Calculated properties

crystal & symmetry & system & theory & remark & E_surf [J m⁻²] \\
\hline
In2AlSb2As (11-20) surface & P3m1 & 6.6 Å slab & DFT-PBEsol & - & 0.54 \\
PtNiSi & F-43m & (110) surface, 3.9 Å film & PET-OMat-S (machine-learned potential) & - & 1.54 \\
WMo (010) surface & Cmmm & 11.2 Å slab & r2SCAN+rVV10 & doubtful: it includes the strain energy of another functional's geometry & 3.60 \\
Ir2SbAsS2 (001) surface & P21 & 11.8 Å slab & DFT (LDA) & doubtful: it includes the strain energy of another functional's geometry & 1.52 \\
TaNbN2 (100) surface & Imm2 & 5.8 Å slab & PET-OMAD-S (machine-learned potential) & - & 3.29 \\
ZrBrCl (100) surface & P4/nmm & 11.6 Å slab & PET-MAD-S 1.6 (machine-learned potential) & - & -0.48 \\
B27 titanium monosilicide (001) surface & - & 12.5 Å slab & DFT-PBEsol & doubtful: it includes the strain energy of another functional's geometry & 2.71 \\
Ni2Cu & I4/mmm & (100) surface, 4.9 Å film & EAM (force field) & - & 3.02 \\